Calculated properties

orthorhombic CsNaMgCdBi2 (Pmm2) / HSEsol / calculated E_gap: 0.18 eV
orthorhombic NaIn2Br3 (Immm) / HISS+SOC / calculated minimum direct energy gap: 2.624 eV
tetragonal CrFeNi6 (P4/mmm) / DFT (LDA) / calculated E_gap: 0.00 eV
C2N2Te3 (Pnma) / hybrid DFT (HSE06) / calculated minimum direct energy gap: 2.320 eV
tetragonal SnMoO4 (I41md) / DFT (PBEsol) / volume per atom: 11.8 A^3/atom
1T-ZrTe2, uniaxial strain ε = +1.6% along [1-100] / rev-vdW-DF2 / volume per atom: 30.2 A^3/atom
UNi2B2C (I4/mmm) / N12 / electronic density of states near the Fermi level (within about 0.4 eV): 1.026 states/eV per atom / maximum atom-resolved spin moment: 1.365 μB
rhombohedral CoNiGe2Si2 (R3m), at 5 GPa / DFT (PBEsol) / calculated E_gap: 0.00 eV
ScSbSe3 (Cc) / DFT (PBEsol) / ΔE_f: -0.84 eV/atom
orthorhombic Cr5Fe (Cmmm) / MEAM (force field) / bulk modulus: 192 GPa
tetragonal Ti2Rh (I4/mmm), at 7.5 GPa / vdW-DF3-opt2 / electronic density of states near the Fermi level (within about 0.2 eV): 0.447 states/eV per atom / average Fermi velocity: 4.370 10⁵ m/s
BeAs2 (C2/c), at 12 GPa / DFT (PBEsol) / volume per atom: 16.6 A^3/atom